{"formula": "hydroxylated MgO(111) surface with 13.1 bridging OH groups per nm²", "case": "Cl atom (bonded to B; accepting 2 H bonds from O; one of 3 alike) of intact adsorbed BCl3, coverage = 1.09/nm2", "xc": "r2SCAN+rVV10", "remark": "a bond of the surface opens", "interatomic distance between bonded Cl and B atoms [angstrom]": 1.92, "minimum H···A hydrogen-bond distance with this atom as acceptor A and O as donor [angstrom]": 2.22, "height h above the top non-H atom of the adsorbate-free slab [angstrom]": 2.5}